Within r2SCAN + transition-state theory, H at an interstitial site in amorphous InGaZnO4 formed by cooling at 270 K/ps (168-atom supercell, sample 2) (remark: a learned potential made the glass; the activation energy is too high, to judge by measurements) is found to have an activation energy for defect diffusion (charge +1, 100–400 °C) of 1.49 eV and a log10 of the diffusion pre-exponential factor D0 in cm²/s, charge state +1, 100 to 400 °C of -1.3.